Computed values

| compound | symmetry | functional | result |
|---|---|---|---|
| Pd3Pt3In2 | Pmmm | r2SCAN | imaginary part of the interband dielectric function at 3 eV 13; imaginary part of the interband dielectric function at 5 eV 6.6 |
| zirconium gallium sulfide (Zr5Ga3S) | #193 | r2SCAN | imaginary part of the interband dielectric function at 0.5 eV 55; imaginary part of the interband dielectric function at 0.75 eV 32; imaginary part of the interband dielectric function at 1 eV 25; imaginary part of the interband dielectric function at 1.25 eV 25; imaginary part of the interband dielectric function at 1.5 eV 25; imaginary part of the interband dielectric function at 2 eV 20 |